First-principles data

We ran BEEF-vdW on Na on the Al site (Na_Al) in cubic tetracalcium trialuminate [No. 217] (sublattice concentration 1/12) and found that its net spin magnetization integrated over the cell is 2 μB and its maximum local spin moment is 0.302 μB. When Si substituting for Cu in 2H-YCuO2 [P63/mmc] (1 in 8) is calculated with DFT-r2SCAN, the net spin magnetization integrated over the cell is 1 μB and the maximum local spin moment is 0.084 μB. When a neutral vacancy on the In sublattice (V_In) (site 1 of 4) in triclinic In4Ga3PAs6 [No. 1] (periodic cell with 28 atoms) is calculated with BLYP (remark: doubtful), the net spin magnetization integrated over the cell is 0.481 μB and the maximum local spin moment is 0.141 μB. We ran DFT-r2SCAN on C substituting for N (site 3 of 3) in PbN3Br [Pnma] (1 in 24) and found that its net spin magnetization integrated over the cell is 1 μB and its maximum local spin moment is 0.273 μB.